DFT (r2SCAN) gives La₂O₂(O₂) in #12 a number of electrons in occupied 5d states per La atom of 1.1, a La 5d-band center vs. VBM (occupied states) of -2.27 eV, a number of electrons in occupied 4f states per La atom of 0.2, a La 4f-band center vs. VBM (occupied states) of -1.33 eV, a number of electrons in occupied 2p states per O atom of 4.5 and an O 2p-band center vs. VBM (occupied states) of -2.16 eV. DFT (r2SCAN) predicts that Zr₂Fe₃Ga₄ in #69 has a number of electrons in occupied 4d states per Zr atom of 3.1, an occupied Zr 4d band center relative to the Fermi level of -2.14 eV, a number of electrons in occupied 3d states per Fe atom of 6.7, an occupied Fe 3d band center relative to the Fermi level of -2.54 eV, a number of electrons in occupied 4s states per Ga atom of 1.1 and an occupied Ga 4s band center relative to the Fermi level of -6.68 eV. DFT (r2SCAN) predicts that CsCd₁₃ in #226 has a number of electrons in occupied 5p states per Cs atom of 6.0, an occupied Cs 5p band center relative to the Fermi level of -9.45 eV, a number of electrons in occupied 4d states per Cd atom of 10 and an occupied Cd 4d band center relative to the Fermi level of -9.37 eV. DFT (r2SCAN) predicts that V₅Mn in #65 has a number of electrons in occupied 3d states per V atom of 4.0, an occupied V 3d band center relative to the Fermi level of -1.46 eV, a number of electrons in occupied 3d states per Mn atom of 5.8 and an occupied Mn 3d band center relative to the Fermi level of -2.10 eV. DFT (r2SCAN) gives Fe₈Co₂Ga in #12 a number of electrons in occupied 3d states per Fe atom of 6.8, an occupied Fe 3d band center relative to the Fermi level of -2.65 eV, a number of electrons in occupied 3d states per Co atom of 7.7, an occupied Co 3d band center relative to the Fermi level of -2.89 eV, a number of electrons in occupied 4s states per Ga atom of 1.3 and an occupied Ga 4s band center relative to the Fermi level of -7.67 eV. DFT (r2SCAN) predicts that TiNiSb in #216 has a number of electrons in occupied 3d states per Ti atom of 3.0, an occupied Ti 3d band center relative to the Fermi level of -2.62 eV, a number of electrons in occupied 3d states per Ni atom of 8.9, an occupied Ni 3d band center relative to the Fermi level of -3.19 eV, a number of electrons in occupied 5s states per Sb atom of 1.6 and an occupied Sb 5s band center relative to the Fermi level of -11.23 eV. DFT (r2SCAN) gives CsTlW₂O₈ in #164 a number of electrons in occupied 5d states per W atom of 3.2, a W 5d-band center vs. VBM (occupied states) of -3.05 eV, a number of electrons in occupied 2p states per O atom of 4.8 and an O 2p-band center vs. VBM (occupied states) of -1.59 eV. r2SCAN+rVV10 gives CsBiGeTe3 in P21/m a number of electrons in occupied 5p states per Cs atom of 6.0, a Cs 5p-band center vs. VBM (occupied states) of -8.87 eV, a number of electrons in occupied 6s states per Bi atom of 2.0, a Bi 6s-band center vs. VBM (occupied states) of -10.48 eV, a number of electrons in occupied 6p states per Bi atom of 2.5 and a number of electrons in occupied 4s states per Ge atom of 1.7. DFT (r2SCAN) gives PtCuZn₃Sn₂ in #194 a number of electrons in occupied 5d states per Pt atom of 9.1, an occupied Pt 5d band center relative to the Fermi level of -4.21 eV, a number of electrons in occupied 3d states per Cu atom of 9.8, an occupied Cu 3d band center relative to the Fermi level of -3.90 eV, a number of electrons in occupied 3d states per Zn atom of 10 and an occupied Zn 3d band center relative to the Fermi level of -8.00 eV. DFT (r2SCAN) predicts that Pt8Cu2Ga in C2/m has a number of electrons in occupied 5d states per Pt atom of 9.0, an occupied Pt 5d band center relative to the Fermi level of -3.41 eV, a number of electrons in occupied 3d states per Cu atom of 9.7, an occupied Cu 3d band center relative to the Fermi level of -2.35 eV, a number of electrons in occupied 4s states per Ga atom of 1.2 and an occupied Ga 4s band center relative to the Fermi level of -7.80 eV. DFT (r2SCAN) predicts that Pd₈SbAs₂ in #12 has a number of electrons in occupied 4s states per As atom of 1.6, an occupied As 4s band center relative to the Fermi level of -12.44 eV, a number of electrons in occupied 4p states per As atom of 3.4 and an occupied As 4p band center relative to the Fermi level of -5.10 eV. DFT (r2SCAN) predicts that La₂Ni₅Zn₂ in #166 has a number of electrons in occupied 5d states per La atom of 2.7, an occupied La 5d band center relative to the Fermi level of -2.64 eV, a number of electrons in occupied 4f states per La atom of 0.2, an occupied La 4f band center relative to the Fermi level of -1.80 eV, a number of electrons in occupied 3d states per Ni atom of 8.9 and an occupied Ni 3d band center relative to the Fermi level of -1.78 eV.